DFT results

At the DFT (PBEsol) level, P substituting for S in CsAuS in Cmcm (1 in 8) shows a total spin moment ms of the cell of 1 μB and a maximum atom-resolved spin moment of 0.310 μB.

According to r2SCAN+D3(BJ), a neutral As vacancy in CsNa2As in Pmmn (32-atom cell) has a total spin moment ms of the cell of 1 μB and a maximum atom-resolved spin moment of 0.050 μB.

At the r2SCAN meta-GGA level, a neutral fluorine vacancy (next to 1 Ni and 1 Y) in Y2NiF8 in C2/m (33-atom supercell) shows a total spin moment ms of the cell of 5 μB and a maximum atom-resolved spin moment of 1.752 μB.

At the DFT-LDA level, P substituting for O (4-fold site) in ZnGeO3 in Pnma (1 in 24) shows a total spin moment ms of the cell of 1 μB and a maximum atom-resolved spin moment of 0.606 μB.

At the r2SCAN meta-GGA level, a neutral nickel vacancy (site 1 of 3) in CoNi2Al3 in P4/mmm (48-atom supercell) (remark: doubtful) shows a total spin moment ms of the cell of 4.681 μB.

According to r2SCAN meta-GGA, a neutral Ge vacancy in CrRuFeGe in R3m (32-atom cell) (remark: doubtful: the moment doesn't fit the electron count, so bands are partly filled on this k-mesh) has a total spin moment ms of the cell of 3.039 μB and a maximum atom-resolved spin moment of 2.944 μB.

According to DFT (PBEsol), a lead substitutional on indium (site 2 of 2) in KInCl3 in R-3 (25% Pb-doped) (remark: doubtful: the moment doesn't fit the electron count, so bands are partly filled on this k-mesh) has a total spin moment ms of the cell of 0.556 μB and a maximum atom-resolved spin moment of 0.156 μB.

At the r2SCAN+D3(BJ) level, an iodine substitutional on sulfur (site 2 of 3) in NaScP2S6 in Fdd2 (1/24 substitution) shows a total spin moment ms of the cell of 1 μB and a maximum atom-resolved spin moment of 0.221 μB.

According to r2SCAN+D4, neutral indium on the antimony site (next to 1 Al and 3 Ga) in In2Ga4AlSb7 in Imm2 (28-atom supercell) (remark: doubtful) has a total spin moment ms of the cell of 0.222 μB and a maximum atom-resolved spin moment of 0.032 μB.

At the vdW-DF-cx level, a platinum substitutional on rhodium in a sheet of RhAlCl6 (1/4 substitution) shows a total spin moment ms of the cell of 1 μB and a maximum atom-resolved spin moment of 0.486 μB.

At the mBEEF level, a bismuth substitutional on selenium (site 1 of 3) in ordered Mg0.4Cd0.6Se in I-4m2 (1/25 substitution) shows a total spin moment ms of the cell of 1 μB and a maximum atom-resolved spin moment of 0.266 μB.

At the r2SCAN meta-GGA level, an arsenic substitutional on germanium in stannite Cu2ZnGeS4 (1/5 substitution) shows a total spin moment ms of the cell of 1 μB and a maximum atom-resolved spin moment of 0.118 μB.